transfer of (CH3)3CN from adsorbed Mo((CH3)3CN) onto the Si-terminated Mo3Si(110) surface leaving Mo as an adatom | RPBE//rev-vdW-DF2 | energy barrier for the surface reaction from the adsorbed initial state 1.16 eV
amorphous SiO2 with 4.1 F per nm², aniline adsorbed, 1.45 nm² cell | transition-state theory on HSE06-D3(BJ)//r²SCAN+rVV10 (remark: not checked against measurements; one patch of a glass that a learned potential made; the slab has a lower form) | Arrhenius desorption activation energy of the intact molecule at 250 °C 0.67 eV | log10 of the molecular desorption rate constant in s⁻¹ at 150 °C 9.0 | log10 of the molecular desorption rate constant in s⁻¹ at 250 °C 10.5 | log10 of the molecular desorption rate constant in s⁻¹ at 350 °C 11.5 | log10 of the molecular desorption rate constant in s⁻¹ at 450 °C 12.3
cubic LuNi4Sn (F-43m), r2SCAN structure | r²SCAN with spin–orbit coupling + Boltzmann transport with a constant mean free path (remark: the same calculation in r2SCAN missed its lab check) | Hall carrier density at 295 K from the absolute value of the average Hall coefficient 7.52 ×10²² cm⁻³ | Hall mobility at 295 K divided by the mean free path in nm 0.521 cm²/Vs
Mo(110)-(2×1)-O (0.5 ML, threefold hollow sites) after adsorption of 10.7 Cl atoms/nm², removal of one surface atom as MoCl3(g), 1.12 nm² cell | RPBE//r²SCAN+rVV10 (remark: not checked against measurements; a rebuilt layer, which a real surface needn't reach; an upper bound) | energy cost of removal at the easiest site found, with any ligands abstracted from the surface 1.21 eV
amorphous In-Ga-Zn oxide (In:Ga:Zn = 1:2:1), Zn atom (bonded to 4 O; 3.59 Å from the defect) at an O vacancy holding one H (charge +1; as H on metal; the missing O was bonded to 3 Ga; nearest metals Ga at 1.9 Å, Ga at 2.3 Å, Ga at 2.3 Å, Zn at 2.5 Å and Ga at 3.4 Å) | DFT-r2SCAN (remark: not checked against measurements; a learned potential made the glass; without the cell's charged background, about 0.2 eV higher per unit of positive charge; with the core hole its sign may differ) | Zn 1s XPS binding energy shift (initial-state approximation) referenced to the mean of all Zn sites in the defect-free film 0.34 eV | initial-state Zn 1s core-level binding energy shift relative to the same atom in the defect-free structure -0.01 eV
Σ19 (32-50)[0001] symmetric tilt grain boundary in hcp Zr | RPBE (remark: not checked against measurements; a lower structure may exist; the work of separation may be too high; may not be converged; may depend on the cell's size) | work of separation 2.73 J/m2
NO on 2×1-reconstructed Si0.5Ge0.5(100) with both atoms of each dimer capped by one H, coverage 0.82 per nm², reacted: its N on 1 Ge and 1 Si, inserted into a surface bond, and in the surface 1 Ge-Si bond opened | RPBE-D3//r²SCAN+rVV10 (remark: not checked against measurements; one random arrangement of the alloy; other products may be lower) | reactive chemisorption energy, gas-phase reference (negative = exothermic) -0.80 eV
bare (10-10) surface of wurtzite ZnO, etch step HF(g) → F (on 1 Zn) + H (on 1 O) (HF splitting its H-F bond, starting over Zn and O), 1.34 nm² cell | r²SCAN+rVV10 | ZPE correction to the reaction energy (separated reactants → product) 0.08 eV